Computed values

Formula; Symmetry; Functional; Result
Y12Fe3In2; I4/mmm, tetragonal; r²SCAN; "states at the Fermi level per eV per atom of its element (Y 4d) 0.39; states at the Fermi level per eV per atom of its element (Fe 3d) 0.27; states at the Fermi level per eV per atom of its element (In 5s) 0.012; states at the Fermi level per eV per atom of its element (In 5p) 0.34"
Cu2AsCl6; C2/c; r²SCAN+U+rVV10; "states at the Fermi level per eV per atom of its element (Cu 3d) 0.92; states at the Fermi level per eV per atom of its element (As 4s) 0.004; states at the Fermi level per eV per atom of its element (As 4p) 0.024; states at the Fermi level per eV per atom of its element (Cl 3p) 0.21"
Rb7N12Se; R-3, rhombohedral; r²SCAN; "states at the Fermi level per eV per atom of its element (N 2p) 0.57; states at the Fermi level per eV per atom of its element (Se 4p) 0.072"
ThCuPO; P4/nmm, tetragonal; r²SCAN; "states at the Fermi level per eV per atom of its element (Th 6d) 0.026; states at the Fermi level per eV per atom of its element (Th 5f) 0.024; states at the Fermi level per eV per atom of its element (Cu 3d) 0.025; states at the Fermi level per eV per atom of its element (P 3p) 0.050; states at the Fermi level per eV per atom of its element (O 2p) 0.003"
Mg2ScSe3; C2/m, monoclinic; r²SCAN; "states at the Fermi level per eV per atom of its element (Sc 3d) 0.73; states at the Fermi level per eV per atom of its element (Se 4p) 0.020"
Ru3GaAl2; Cmmm, orthorhombic; r²SCAN; "states at the Fermi level per eV per atom of its element (Ru 4d) 1.41; states at the Fermi level per eV per atom of its element (Ga 4s) 0.008; states at the Fermi level per eV per atom of its element (Ga 4p) 0.14; states at the Fermi level per eV per atom of its element (Al 3p) 0.15"
SrIr2InSn; P4/nmm, tetragonal; r²SCAN; "states at the Fermi level per eV per atom of its element (Sr 4d) 0.30; states at the Fermi level per eV per atom of its element (Ir 5d) 0.37; states at the Fermi level per eV per atom of its element (In 5s) 0.068; states at the Fermi level per eV per atom of its element (In 5p) 0.34; states at the Fermi level per eV per atom of its element (Sn 5s) 0.062; states at the Fermi level per eV per atom of its element (Sn 5p) 0.22"
Ba2Pd5Cu5; Pmmm, orthorhombic; r²SCAN; "states at the Fermi level per eV per atom of its element (Ba 5d) 0.25; states at the Fermi level per eV per atom of its element (Pd 4d) 0.16; states at the Fermi level per eV per atom of its element (Cu 3d) 0.066"